crystal	symmetry	system	functional	result
Al10MoW	P312, no. 149	point defect Ga_Al (site 2 of 5), substituted fraction x = 1/30	GGA-PBE	lattice constant a 4.916 Å; lattice constant c 8.882 Å; mean distance from the doped site to its 12 nearest neighbours 2.812 Å; change in volume per atom 0.158 %
Ga2InScO6	P-3m1, no. 164	point defect Cd_Ga, substituted fraction x = 1/6	GGA-PBEsol	calculated widest gap near the Fermi level 1.822 eV; calculated gap between filled and empty levels 0.054 eV